Formula; Space group; Theory; Incompressibility [GPa]
Nb₂MnCo₅B₂; No. 127; DFT-r2SCAN; 236
PbBi2CdMn4Al2O16; Pm; r2SCAN+rVV10; 116
CsCaSb; No. 129; r2SCAN+rVV10; 20
CdTi₄(AsO₄)₆; No. 148; DFT-r2SCAN; 61
ScZr₅ZnSb; No. 71; DFT-r2SCAN; 98
LaMn₂Ge₂; No. 139; DFT-r2SCAN; 79
Na₃LiWO₅; No. 2; DFT-r2SCAN; 68
Cu3Be4Al5O16; P-1; r2SCAN+U; 224
Ba₂ZnTaO₆; No. 225; DFT-r2SCAN; 126
Sr₅Bi₂Te₂; No. 63; r2SCAN+rVV10; 29
TiRu₄Ta₃O₁₆; No. 25; DFT-r2SCAN; 251
Ba₂Ti₂Si₃O₁₂; No. 198; DFT-r2SCAN; 106
TbInSe₂; No. 166; DFT-r2SCAN; 41
La₁₅RuO₁₆Se₄S₈; No. 25; DFT-r2SCAN; 81
ZnNi₃O₇; No. 148; r2SCAN+U; 123
Ti4Ge7MoF32; P1; r2SCAN+U+rVV10; 21
La₂MgO₂; No. 139; DFT-r2SCAN; 42
TaPt₉In₂; No. 164; DFT-r2SCAN; 238
Pt14AlGe; P4/mmm; DFT-r2SCAN; 256
CsSc₂ZrSbTe₃; No. 160; DFT-r2SCAN; 45
TiCuGe; I4/mmm; DFT-r2SCAN; 146
Gd4Y12O23; P1; DFT-r2SCAN; 140
Ba₃MgCdAs₂Se₂; No. 160; r2SCAN+rVV10; 46
La₃Se₂F₂; No. 166; DFT-r2SCAN; 77
RbPbLaF₆; No. 44; r2SCAN+U; 62
CaTa₄C₅; No. 166; DFT-PBEsol; 259
La₇ThTa₇SiO₃₂; No. 1; DFT-PBEsol; 143
TiWFe₂Os₂Al₂; No. 122; DFT-r2SCAN; 258
Ba₂BiInO₆; No. 225; DFT-r2SCAN; 132
Na₂AgSbO₄; No. 13; DFT-PBEsol; 63
Li₂PbTeO₆; No. 146; r2SCAN+rVV10; 76
Ni₅SiBi; No. 63; DFT (LDA); 93